Compound  Space group  System  experimental value  Functional  Remark  Result
gamma-molybdenum monocarbide  -  -2% axial strain in the [1-100] direction  -  SCAN  -  volume 10 Å3/atom
CuTa2O6  P42/mnm  -4.5% uniaxial strain along [110]  unstrained CuTa2O6 (phase not stated): band gap = 2.4 eV  r2SCAN  -  calculated energy band gap 0.0 eV
Ca5Au4Mg  P4/mmm  +1.2% axial strain in the [001] direction  -  r2SCAN  -  unit-cell parameter a 3.635 Å; c 19.02 Å; theoretical density 6.690 g/cm³; mean nearest-neighbor separation 3.149 Å; minimum distance from Au to its nearest neighbors 3.086 Å; distance from gold to the furthest atom in its first coordination sphere 3.163 Å
Ti7AlN2  Fm-3m  -  -  MACE-MPA-0 (machine-learned potential)  -  E_form -0.9 eV atom⁻¹
Sn3S2Te  P-3m1  lattice fixed to that of Pb3S2Te  -  r2SCAN  -  mean nearest-neighbor separation 3.061 Å; average distance from the Sn site to its 6 nearest neighbors 3.082 Å
V3Fe4  I4/mmm  -1% biaxial strain parallel to (001)  -  PBEsol  doubtful  N(E) within ~0.2 eV of EF 0.615 states/eV per atom; DOS spin polarization near EF 7.12 %; max. atomic spin moment ms 1.998 μ_B; E_strain 2.632 meV/atom; mean biaxial stress (tension positive) -3.714 GPa
Ag2GeS3  Imm2  -  -  r2SCAN  -  N(E) within ~0.4 eV of EF 0.098 states/eV per atom
CrFe3N4  Pc  -  -  MACE-MPA-0 (machine-learned potential)  without LO-TO splitting  highest-frequency Γ mode without LO–TO splitting 429 cm-1